First-principles data

Formula; Space group; Case; Functional; Result
trigonal Mg3Cd3S4Se2; P3m1; -3% biaxial strain in the (0001) plane; PET-OMat-S (machine-learned potential); "strain-induced change in total energy 12.56 meV atom⁻¹; mean in-plane normal stress in the tension-positive convention -2.672 GPa"
rhombohedral Li2InAsI6; R-3; -; DFT-LDA; theoretical VBM–CBM gap 1.18 eV
tetragonal Ta2Mn3Al; P4/mmm; -2.4% biaxial strain in the (110) plane; MACE-MPA-0 (machine-learned potential); volume 13.5 Å³ per atom
Y3Au2Al7; R-3m; -; vdW-DF2; volume 20.4 Å³ per atom